First-principles data

Calculations on PtSi2 (space group #225) with PET-OMAD-S (machine-learned potential) yield a polycrystalline shear modulus in the Voigt-Reuss-Hill approximation of 23.60 GPa, an E_VRH of 67.28 GPa, a c11 of 175.5 GPa, a c12 of 137.3 GPa, a c44 of 27.17 GPa and a largest normal-mode wavenumber at the simulation cell's Brillouin-zone center of 379.3 cm⁻¹.